Simulation summary

DD-PBE0 on HSE06 geometries predicts that the complex formed by an aluminum atom occupying a zirconium lattice site and a nitrogen atom occupying an oxygen lattice site (Al$_{Zr}$–N$_{O}$) in monoclinic ZrO$_{2}$ (space group P2$_{1}$/c, no. 14) (charge +1, spin 1/2, on the O site with 3 Zr at a mean 2.09 Å, about C1 symmetry, nucleus: Zr with 7 O at 2.01 to 2.37 Å, 2.97 Å from the atom with the most spin) (remark: this charge is never the stable one) has a quadrupolar coupling constant of ⁹¹Zr of -39.0 MHz and a Voronoi atomic spin population ρ of 0.005 electrons.

r2SCAN on HSE06 geometries predicts that the complex formed by a silicon atom occupying a hafnium lattice site and a vacant oxygen site (Si$_{Hf}$–Va$_{O}$) in HfZrO$_{4}$ (space group Pc, no. 7) (polar orthorhombic phase, Hf and Zr in alternate (001) planes, charge +1, spin 1/2, on the O site with 2 Hf and 2 Zr at a mean 2.19 Å, about C1 symmetry, nucleus: Zr with 6 O at 2.04 to 2.26 Å, 3.49 Å from the atom with the most spin) (remark: not checked against measurements; this charge is never the stable one) has a quadrupolar coupling constant of ⁹¹Zr of -53.8 MHz.